DFT results

Mn1 O6 Sr2 Ti1 (P4/mmm, no. 123) was studied in hybrid DFT (HSE06), where its calculated smallest direct gap equals 2.37 eV.
Within DFT (PBEsol), Ir2 O1 Ti3 V1 (Fd-3m, no. 227) is found to have a ρ_calc of 10.61 g/cc, a decomposition energy (negative if stable) of 37 meV/atom and an electronic density of states at the Fermi level N(EF) of 0.71 per eV per atom.
Within DFT (r2SCAN), C1 N4 Ta5 (P-6m2, no. 187) is found to have a V/N of 10.9 Å3/atom.
Within DFT (r2SCAN), Au4 C2 Ti3 (P6_3/mmc, no. 194) is found to have a ρ_calc of 11.97 g/cc, an atomization energy per atom of 5.33 eV per atom and an electronic density of states at the Fermi level N(EF) of 0.33 per eV per atom.
Pd2AlO6 (Pbcn) was studied in DFT (r2SCAN), where its K0 equals 214 GPa.
Cd1 Cu2 S4 Si1 (I-42m, no. 121) was studied in HSE06 with spin-orbit coupling, where its Rashba character of the spin texture around the conduction band minimum in HSE06 equals 0.00 %, its valley splitting at the valence band maximum (HSE06) equals 0.000 meV and its difference between the minimum direct gap and the fundamental gap (HSE06+SOC) equals 0.00 eV.
Within DFT (r2SCAN), La2 Pd5 Si2 (P4/mmm, no. 123) is found to have a shear modulus of 41 GPa and a Young's modulus E of 112 GPa.
Within DFT (r2SCAN), the neutral V_Sc defect in Ni1 Pd2 Sc3 (P4/mmm, no. 123) is found to have a vacancy-induced change in total magnetic moment of 0.00 μ_B.
O11 Ti5 Tl2 (C2/m, no. 12) was studied in r2SCAN+U+rVV10, where its magnetic moment per atom equals 0.00 μ_B/atom.
Within DFT (r2SCAN), Si4 Ta5 (P2_1/c, no. 14) is found to have a ρ_calc of 12.07 g/cc, an atomization energy per atom of 7.00 eV per atom and an electronic density of states at the Fermi level N(EF) of 0.534 per eV per atom.
As1 I1 Te3 V2 (P3m1, no. 156) was studied in r2SCAN+D4, where its ρ_calc equals 5.99 g/cc.
As2 Se1 Sr4 (I-42d, no. 122) was studied in DFT (r2SCAN), where its K0 equals 39 GPa.
GeSb7 (Pm) was studied in DFT (r2SCAN), where its calculated VBM–CBM gap equals 0.00 eV.
Within DFT (r2SCAN), the B2 Mn1 Th1(100) surface (Pnma, no. 62) is found to have a work function of 3.68 eV.
Within r2SCAN+rVV10, As2 Cs4 Li2 Si1 Te2 (P2/c, no. 13) is found to have a shear modulus of 6 GPa and a Young's modulus E of 16 GPa.
C2 Hg2 Zr3 (R-3m, no. 166) was studied in DFT (r2SCAN), where its formation energy per atom equals -0.74 eV per atom.